{"compound": "Zr2PbGeS6Se2", "space_group": "Cm", "method": "PET-OMat-S+D3(BJ) (machine-learned potential)", "volume [Å³ per atom]": 22.8}
{"compound": "magnesium bromide (MgBr2)", "space_group": "I-42d, no. 122", "system": "cell parameters taken from MgCl2", "method": "PBEsol", "static dielectric constant": 4.9}
{"compound": "N5RuTa3V", "space_group": "P3m1, no. 156", "method": "PBEsol", "formation energy [eV per atom]": -0.85}
{"compound": "Ti4WCo5", "space_group": "P4/mmm", "method": "SevenNet-0 (machine-learned potential)", "remark": "without LO-TO splitting", "highest zone-center phonon frequency [cm⁻¹]": 207}
{"compound": "tin disulfide (SnS2)", "space_group": "Ibam, no. 72", "method": "r2SCAN+rVV10", "volume [Å³ per atom]": 29.0}
{"compound": "VRuIrGa", "space_group": "F-43m", "method": "PBEsol", "remark": "without LO-TO splitting", "highest zone-center phonon frequency [cm⁻¹]": 224}
{"compound": "ordered Sc0.25Al0.75N", "space_group": "P3m1, no. 156", "system": "(0001) plane strained biaxially by -2%", "method": "DD-r2SCANH", "theoretical smallest direct gap [eV]": 4.692}
{"compound": "Zn2CuAs", "space_group": "Fm-3m", "method": "PET-OMat-S (machine-learned potential)", "remark": "without LO-TO splitting", "highest zone-center phonon frequency [cm⁻¹]": 114}